First-principles data

Within PBEsol on r2SCAN geometries, vacancy-assisted Zn migration in Al3Nb (I4/mmm) (on Al's site, paired with a vacancy of Al) (remark: not checked against measurements) is found to have a solute-vacancy binding energy (positive if they attract) of -0.07 eV.
a neutral 180-degree domain wall in single-layer GeS with the SnS structure (at +4% strain along the armchair axis with the other axis held, started between two rows, two walls per 6 cells) was studied in DFT-PBEsol (remark: not checked against measurements; the wall may be at a saddle, and functionals differ widely), where its wall energy (negative if stripes are preferred) equals 91.07 meV/Å and its peak polar displacement between the walls as a share of the uniform layer's equals 0.99.
nitrogen interstitial close to the amorphous SiO2/amorphous InGaZnO4 interface (1.8 Å into the amorphous InGaZnO4 from interface 2, bonded to 1 Ga + 2 O at charge +3, bonded to 1 In + 1 O + 1 Si + 1 Zn at charge -1) was studied in HISS (remark: one site in one model; includes a wider rearrangement of the stack; its depth differs with its charge; the same calculation in HSE06 missed its lab check), where its effective correlation energy U (charge 0) equals 1.54 eV.
Within DFT-HSE06, a Sr-for-Zn substitution in zinc-blende ZnTe is found to have a distance from the Sr atom to its nearest neighbour, Te (charge +2) of 3.26 Å, a displacement of the Sr atom from the lattice site (charge +2) of 1.35 Å, a distance from the Sr atom to its nearest neighbour, Te (charge 0) of 2.99 Å and a displacement of the Sr atom from the lattice site (charge 0) of 1.75 Å.
A surface O atom (bonded to H and Si, and to Hf of the adsorbate; donating an H bond to O; 1.3 Å below the adsorbate-free surface's top heavy atom) beside intact adsorbed Hf(OMe)4 on amorphous Si2N2O (NH2: 1.7 nm⁻², OH: 3.4 nm⁻², NH: 3.4 nm⁻²) (coverage 0.85 per nm²) was studied in HSE06 ΔSCF on r2SCAN+rVV10 geometries (remark: its lab check passed, but had no case like this; one small patch, and a learned potential made the glass; the surface is metastable, as it has a lower form), where its core-level O 1s binding energy (from the vacuum level of the adsorbate-free surface, calibrated to one measured line) equals 537.31 eV and its core-level O 1s binding-energy shift (relative to the substrate's own line) equals 0.99 eV.
A C atom (bonded to H and C, and to 2 Ru of the surface; one of 2 alike) of intact adsorbed C2H2 on Ru(0001), with a quarter layer of O in hcp hollows (2×2) (coverage 0.99 per nm²) was studied in r2SCAN ΔSCF on r2SCAN+rVV10 geometries, where its core-level C 1s binding energy (from the Fermi level, calibrated to one measured line) equals 283.39 eV.
Within RPBE//r2SCAN+rVV10, the reaction Al(CH3)2* + H* → AlCH3* + CH4(g) (elimination from an adsorbed fragment; the group's CH3 leaves with the other site's H) at two bonded surface atoms (Al-H and N-Al(CH3)2) on otherwise clean AlN(10-10) (1.23 nm² cell) (remark: not checked against measurements; the surface rearranged as it relaxed) is found to have a reaction energy (to the separated products) of 0.57 eV, a reaction energy (to the adsorbed products, before desorption) of 0.64 eV and a desorption energy of the gaseous product of -0.07 eV.
a single Si adatom on Al(100) was studied in transition-state theory on RPBE with r2SCAN+rVV10's prefactor (remark: the same calculation in r2SCAN+rVV10 missed its lab check on barriers), where its rate per path of hopping in the easiest direction (25 °C) equals 0.0085 s⁻¹, its rate per path of hopping in the easiest direction (100 °C) equals 7.9 s⁻¹, its rate per path of hopping in the easiest direction (250 °C) equals 19000 s⁻¹ and its rate per path of hopping in the easiest direction (400 °C) equals 1.5e+06 s⁻¹.